DFT results

Compound	Space group	Functional	Modulus of rigidity (G) [GPa]	E-modulus [GPa]
Mn6MoO12	R-3, rhombohedral	r²SCAN	85	219
Cr3Mo2O12	Cm, monoclinic	r2SCAN+U	60	155
LiMnMoO4F	Cc, monoclinic	r²SCAN	27	70
Zn7Fe22O40	Cm	r2SCAN+U	72	189
NiTi6N7	P21/m, monoclinic	r²SCAN	103	273
CaIrO4	Pbcn	r²SCAN	36	96
V4WO9	P-1, triclinic	r2SCAN+U	57	147
BaCoN	Cmcm, orthorhombic	GGA-PBEsol	22	59